According to r2SCAN+rVV10, a surface Si atom (bonded to F and 3 O, and to N of the adsorbate; 1.4 Å below the adsorbate-free surface's top heavy atom) beside intact adsorbed NH3 on a-SiO<sub>2</sub> (4.1 F/nm²) (coverage 0.69 per nm²) (remark: one small patch, and a learned potential made the glass; the surface is metastable, as it has a lower form) has a bond length Si-F of 1.60 Å, a shortest bond length Si-O of 1.66 Å, a longest bond length Si-O of 1.68 Å and a bond length Si-N (to the adsorbate) of 2.03 Å.